Simulation summary

When boron substituted for silicon at the (011) twin boundary in C54-structured TiSi₂ (substituting for Si 2.0 Å from the boundary plane, one solute atom per 1.13 nm², with a the shortest axis and c the longest) is calculated with r2SCAN (remark: not checked against measurements), the segregation energy E_seg (zero: solute substituting in bulk TiSi₂, negative: bound) is -0.12 eV.